Calculated properties

| Compound | Space group | Case | Theory | Remark | Result |
|---|---|---|---|---|---|
| Nd2Zn5Sn | Cmcm | - | DFT (r2SCAN) | - | root-mean-square Fermi velocity 0.42 ×10⁶ m/s; ω$_{log}$ 11 meV; Allen–Dynes root-mean-square phonon frequency ω$_{2}$ 13 meV; λ⟨(ħω)²⟩ 74 meV²; phonon energy at 50% of the integrated e-ph coupling strength λ 11 meV; phonon cutoff energy 27 meV |
| Ba$_{2}$MgAsP | Cmc2$_{1}$ | hole transport | r²SCAN + SOC | The undoped crystal's own electrons and holes change the coefficient by 10 μV/K or more up to 10¹⁸ per cm³ at 900 K, and the second set's often at heavier doping and lower temperature too. Those values hang on the gap, and on giving electrons and holes the same relaxation time. r2SCAN usually makes a gap too narrow. HSE06 gives these bands a gap of 1.37 eV | Seebeck coefficient at room temperature and a carrier concentration of 1e+18 cm⁻³ 458 μV/K; Seebeck coefficient at room temperature and a carrier concentration of 1e+19 cm⁻³ 266 μV/K; Seebeck coefficient at room temperature and a carrier concentration of 1e+20 cm⁻³ 113 μV/K; Seebeck coefficient at room temperature and a carrier concentration of 1e+21 cm⁻³ 32 μV/K |
| MgIn2S4 | Fd-3m | at 600 K | DFT (r2SCAN) | - | phonon frequency below which 50% of the heat is carried 33 cm-1; phonon frequency below which 90% of the heat is carried 94 cm-1 |
| KGaH$_{2}$ | Cmcm | negative charge carriers (e⁻) | HSE06 + SOC | - | maximum S²σ/τ at room temperature for abs(S) ≥ 100 μV/K 4.7 ×10¹⁰ W/(m K² s); maximum S²σ/τ at 600 K for abs(S) ≥ 100 μV/K 15 ×10¹⁰ W/(m K² s); maximum S²σ/τ at 900 K for abs(S) ≥ 100 μV/K 33 ×10¹⁰ W/(m K² s) |